Task: estimate the r2SCAN meta-GGA result for Rh₂BH in P6₃/mmc, No. 194.
Answer: theoretical density 9.84 g/cm³, cohesive energy 5.06 eV/atom and electronic density of states at the Fermi level N(EF) 0.601 per eV per atom

Q: What does r2SCAN meta-GGA give for LiCo₂Ru₂P₁₂ in C2/m, No. 12?
A: The theoretical density is 4.73 g/cm³, the signed distance to the hull of all other phases (positive above) is 49 meV atom⁻¹, the cohesive energy is 4.31 eV/atom and the electronic density of states at the Fermi level N(EF) is 0.23 per eV per atom.

Task: estimate the r2SCAN meta-GGA result for KLiSiAs2 in I-4m2.
Answer: theoretical density 3.37 g/cm³ and cohesive energy 3.09 eV/atom

Q: What does r2SCAN+rVV10 give for Cs2SiP2 in Ibam?
A: The theoretical density is 3.66 g/cm³, the signed distance to the hull of all other phases (positive above) is -109 meV atom⁻¹ and the cohesive energy is 3.34 eV/atom.